DFT results

compound, symmetry, theory, net magnetic moment [μB/atom]
CdSiN2, I-42d, r2SCAN+rVV10, 0.00